CHGNet 0.3.0 (machine-learned potential) gives Na<sub>2</sub>Fe<sub>2</sub>OS<sub>2</sub> [I4/mmm] an atomic volume of 16.7 Å³/atom.
r²SCAN+D3(BJ) predicts that Hf<sub>3</sub>SeS<sub>5</sub> [R3] has an atomic volume of 22.9 Å³/atom.